| Formula | Space group | Case | Method | Remark | Top optical phonon [cm-1] |
|---|---|---|---|---|---|
| NaIrF$_6$ | R$\bar{3}$m | - | SevenNet-0 (machine-learned potential) | without LO-TO splitting | 627 |
| C$_{18}$H$_{10}$Cl$_2$O$_2$S$_2$ | P$\bar{1}$ | -2.4% uniaxial strain along [100] | r²SCAN+D3(BJ) | without LO-TO splitting | 3214 |
| ordered Hg$_{0.5}$Zn$_{0.5}$S$_{0.75}$Te$_{0.25}$ | Cm | - | Stillinger-Weber (force field) | without LO-TO splitting | 423 |
| PbSnSTe | P2$_1$/m | - | PET-OMAD-S (machine-learned potential) | without LO-TO splitting | 160 |
| TiCo$_2$PtAl$_2$ | Amm2 | - | PET-OMat-S (machine-learned potential) | without LO-TO splitting | 340 |
| Ca$_2$Ag$_5$Al$_2$ | P4/mmm | - | optPBE-vdW | without LO-TO splitting | 310 |
| Ca$_2$NbO$_4$ | I4/mmm | - | PBEsol | without LO-TO splitting | 684 |
| TaRhCo$_2$ | P4/mmm | - | PBEsol | without LO-TO splitting | 258 |
| ordered BaMg$_{0.75}$Zn$_{0.25}$ | P4/mmm | - | PET-MAD-S 1.6 (machine-learned potential) | without LO-TO splitting | 153 |
| LiOsCl$_6$ | R$\bar{3}$ | - | SevenNet-0 (machine-learned potential) | without LO-TO splitting | 355 |
| TeAsBr | P3m1 | - | vdW-DF-cx | without LO-TO splitting | 238 |
| C$_8$H$_4$Cl$_2$N$_2$ | C2/c | at 4 GPa | rVV10 | without LO-TO splitting | 3142 |
| Zr$_8$Au$_2$GaPd | P422 | - | PET-OMat-S (machine-learned potential) | without LO-TO splitting | 229 |
| La$_2$Ru$_3$CoPb$_4$ | P$\bar{4}$m2 | - | PET-OMat-S (machine-learned potential) | without LO-TO splitting | 215 |
| C10F4N4S4 | P21/c | - | rVV10 | without LO-TO splitting | 1544 |
| Li$_2$CuPS$_4$ | Pc | - | PET-MAD-S 1.6 (machine-learned potential) | without LO-TO splitting | 536 |
| Mo2V2S3Te5 | P3m1 | - | rVV10 | without LO-TO splitting | 368 |
| InAg$_2$Sb | P4/mmm | - | PBEsol | without LO-TO splitting | 141 |
| NaCl-type SnAs | - | - | HSE06 | without LO-TO splitting | 80 |
| TaNb$_2$W$_4$Mo | R$\bar{3}$m | - | HSE06 | without LO-TO splitting | 255 |
| CrTiNbN3 | I4mm | - | PBEsol | not the ground state; without LO-TO splitting | 689 |
| SrCaSb | I4/mmm | - | PET-MAD-S 1.6 (machine-learned potential) | without LO-TO splitting | 206 |
| Hf$_3$Pt$_2$PdAl$_3$ | P$\bar{6}$2m | - | SevenNet-l3i5 (machine-learned potential) | without LO-TO splitting | 270 |
| W$_2$CoPtSi$_2$ | R$\bar{3}$m | - | MACE-MPA-0 (machine-learned potential) | doubtful: it relaxed to a cell whose proportions differ from the given one's by over 8%; without LO-TO splitting | 302 |
| LaCoGe$_6$ | P4/mmm | - | PET-OMat-S (machine-learned potential) | without LO-TO splitting | 214 |
| In8Al2P8BiSb | Pm | - | PET-MAD-S 1.6 (machine-learned potential) | without LO-TO splitting | 418 |
| ordered Ta$_{0.5}$Nb$_{0.5}$Mo | Pmmm | -2% biaxial strain in the (010) plane | r2SCAN | without LO-TO splitting | 266 |
| Ni$_4$HfSi$_3$ | Cmm2 | - | r2SCAN | without LO-TO splitting | 384 |
| RbSrSb | P6$_3$/mmc | - | r2SCAN | without LO-TO splitting | 119 |
| Cd2HgZn2Se5 | R3m | - | SevenNet-l3i5 (machine-learned potential) | without LO-TO splitting | 203 |
| CoWAs$_2$ | P6$_3$/mmc | - | SOGGA11 | without LO-TO splitting | 251 |
| Ba2In | P-62m | - | PET-OMAD-S (machine-learned potential) | without LO-TO splitting | 98 |